First-principles data

Formula; Case; Theory; Remark; Log10 of the uptake rate on Mo(110) over that on Si3N4 (250 °C); Log10 of the uptake rate on Mo(110) over that on Si3N4 (400 °C)
bare Mo(110) surface versus an amorphous Si3N4 surface with 4.3 NH2 per nm² and 4.3 NH per nm²; "initial uptake of MoCl5 after the inhibitor bis(dimethylamino)dimethylsilane (100 Pa; a layer with a one-molecule gap in each cell wherever it stays), 10 Pa precursor partial pressure"; transition-state theory on rev-vdW-DF2//r2SCAN+rVV10 (no better than guessing on published processes); "this method missed its lab check on sticking probabilities; first steps on ideal surfaces, not a film's selectivity; one patch of a glass that a learned potential made; the slab has a lower form; this approach missed its lab check on selectivity; uptake on Mo(110) is rough; uptake on Si3N4 may be too high"; 0.0; 0.5